{"compound": "an intermediate of the gas-phase protolysis HfI4 + (CH3)2NNH2 → Hf(CH3N(CH3)NH)I3 + HI", "system": "singlet, whose only reacting bonds are the old H-N and the new Hf-N", "method": "ωB97X-D3(BJ)", "entropy at 298 K and 1 bar relative to the separated reactants [J/(mol K)]": -162.1, "total Hirshfeld charge on the first reactant's atoms [e]": -0.42}
{"compound": "intermediate of the gas-phase ligand exchange MoH2(EtCp)2 + AlH3 → MoH3(EtCp) + AlH2(EtCp)", "system": "spin multiplicity 1, containing both the breaking and the forming bonds", "method": "ωB97X-D3(BJ)", "entropy at 298 K and 1 bar relative to the separated reactants [J/(mol K)]": -167.5, "Mo-Al distance (additional bond between the two reactants) [Å]": 3.05, "Mo-Al Mayer bond order (additional bond between the two reactants)": 0.27, "total Hirshfeld charge on the first reactant's atoms [e]": 0.20}
{"compound": "intermediate complex in the ligand exchange AlF3 + SnCl4 → AlClF2 + SnCl3F in the gas phase", "system": "spin multiplicity 1, containing both the breaking and the forming bonds", "method": "ωB97X-D3(BJ)", "entropy at 298 K and 1 bar relative to the separated reactants [J/(mol K)]": -146.6, "total Hirshfeld charge on the first reactant's atoms [e]": -0.19}
{"compound": "reactant complex of the gas-phase abstraction Ni(dmap)2 + CH3 → Ni(CH3N(CH3)CH2C(CH3)O)(dmap) + CH4", "system": "doublet; dmap: 1-dimethylamino-2-propoxide", "method": "ωB97X-D3(BJ)", "entropy at 298 K and 1 bar relative to the separated reactants [J/(mol K)]": -134.9, "Ni-C distance (additional bond between the two reactants) [Å]": 1.91, "Ni-C Mayer bond order (additional bond between the two reactants)": 1.01, "total Hirshfeld charge on the first reactant's atoms [e]": 0.07, "net spin population on the first reactant's atoms": 0.98}
{"compound": "pre-reaction complex of the gas-phase protolysis AlCl3 + CH3C(O)OH → Al(CH3C(O)O)Cl2 + HCl", "system": "multiplicity = 1", "method": "ωB97X-D3(BJ)", "entropy at 298 K and 1 bar relative to the separated reactants [J/(mol K)]": -160.8, "total Hirshfeld charge on the first reactant's atoms [e]": -0.27}
{"compound": "reactant complex of the gas-phase abstraction Rh(MeCp)(chd) + F → Rh(cyclo[CH2CHCHCHCHCH])(MeCp) + HF", "system": "doublet; chd: 1,3-cyclohexadiene", "method": "ωB97X-D3(BJ)", "entropy at 298 K and 1 bar relative to the separated reactants [J/(mol K)]": -107.4, "Rh-F distance (additional bond between the two reactants) [Å]": 1.97, "Rh-F Mayer bond order (additional bond between the two reactants)": 0.56, "total Hirshfeld charge on the first reactant's atoms [e]": 0.37, "net spin population on the first reactant's atoms": 0.94}
{"compound": "reactant complex of the gas-phase ligand exchange SiH2(CH3)(N(CH3)2) + BH3 → SiH3N(CH3)2 + BH2CH3", "system": "multiplicity = 1", "method": "ωB97X-D3(BJ)", "entropy at 298 K and 1 bar relative to the separated reactants [J/(mol K)]": -166.1, "N-B distance (additional bond between the two reactants) [Å]": 1.64, "N-B Mayer bond order (additional bond between the two reactants)": 0.69, "total Hirshfeld charge on the first reactant's atoms [e]": 0.38}